Calculated properties

compound & symmetry & case & experimental value & method & remark & net magnetization [μB/atom] \\
\hline
FePt$_{4}$(100) & #87 & d$_{slab}$ = 9.2 Å & - & HSE06 & - & 1.05 \\
BaSrAu4 & - & (100) film, about 7 Å thick ({11-20} on the underlying hexagonal axes), with Ni for the outermost Au & - & r2SCAN & - & 0.30 \\
MnNi$_{2}$S$_{6}$ & #12 & two-dimensional (2D) nanosheet, 2 monolayers & - & r²SCAN+rVV10 & - & 0.33 \\
Ga$_{2}$O$_{7}$V$_{2}$(110) & #12 & d$_{slab}$ = 14.6 Å & - & SCAN+rVV10 & - & 0.18 \\
β-YF3-type F$_{3}$Gd(010) & - & d$_{slab}$ = 7.0 Å & - & PBEsol & - & 1.75 \\
Sc3Ga & - & (10-10) film, about 11 Å thick, with Ti for the outermost Sc & - & HSE06 & - & 0.89 \\
Sr4MnRe3Si4 & I-42m & - & - & PBEsol & not the ground state & 0.31 \\
Au$_{2}$Ti(101) & #139 & d$_{slab}$ = 12.7 Å & - & r²SCAN+D3(BJ)-ATM & - & 0.25 \\
HgTm(110) & #221 & d$_{slab}$ = 7.8 Å & - & PBEsol & - & 0.63 \\
MnFeCoNi & I-4m2 & - & MnFeCoNi (fcc, Fm-3m): saturation moment per atom 0.19 μB (as-cast, not at 0 K) & r2SCAN & - & 2.07 \\
Heusler Co$_{2}$FeIn & - & - & - & LDA & - & 1.27 \\
CoPd$_{2}$Pt$_{2}$(110) & #139 & d$_{slab}$ = 3.8 Å & - & PBEsol & - & 0.68 \\
MnW$_{4}$ & #87 & - & - & r2SCAN & - & 0.40 \\
rocksalt CrN(001) & #225 & d$_{slab}$ = 6.1 Å & - & LDA (VWN) & not the ground state & 0.76 \\
Fe3Co2NiGe3 & Amm2 & - & - & mBEEF & - & 1.02 \\
IrNi$_{5}$ & #38 & - & - & v2-sregTM & - & 0.67 \\
TiAu3Zn2 & P4/mmm & (110) surface, 10.8 Å film & - & LDA & - & 0.10 \\
cotunnite-type MnF2 & Pnma & - & - & LDA & not the ground state & 1.67 \\
LiO$_{2}$Yb & - & thin (001)-oriented layer, roughly 7 Å in thickness, outermost Yb sites occupied by Fe & - & PBEsol & doubtful & 0.74 \\
CoCuPt$_{2}$(11-20) & #166 & d$_{slab}$ = 13.4 Å & - & r2SCAN & - & 0.65 \\
BaGdO$_{2}$(11-20) & #166 & d$_{slab}$ = 7.1 Å & - & r2SCAN & - & 1.98 \\
MnNiGe & Cmcm & - & - & HSE06 & - & 1.34 \\
Co$_{3}$FeNi$_{8}$ & #162 & - & - & WC & - & 1.06 \\
Al$_{3}$Co$_{2}$Zn(110) & #123 & d$_{slab}$ = 8.1 Å & - & r2SCAN & - & 0.27 \\
Fe$_{3}$La$_{2}$(10-10) & #164 & d$_{slab}$ = 7.0 Å & - & r2SCAN & - & 1.12 \\
F$_{3}$Ni & - & thin (11-20)-oriented layer, roughly 10 Å in thickness, outermost F sites occupied by Cl & - & PBEsol & - & 0.38 \\
Co3Zn & R-3m & (11-20) surface, 6.3 Å film & - & HISS & doubtful: the run may have ended in a false, metastable or unconverged electronic or spin state & 1.45 \\
Br$_{6}$Li$_{2}$Re & #162 & two-dimensional (2D) nanosheet, 1 monolayer & - & HISS & not the ground state & 0.33 \\
FeSi$_{2}$Ti$_{2}$(100) & #127 & d$_{slab}$ = 12.0 Å & - & r²SCAN+rVV10 & doubtful & 0.32 \\
CuNi$_{3}$(11-20) & #166 & d$_{slab}$ = 3.7 Å & - & HSE06 & - & 0.68 \\
Cl$_{2}$MnO$_{2}$Sn$_{2}$ & #12 & - & - & rVV10 & not the ground state & 0.71 \\
CrGe$_{2}$LiO$_{6}$(010) & #15 & d$_{slab}$ = 8.5 Å & - & HSE06 & - & 0.30 \\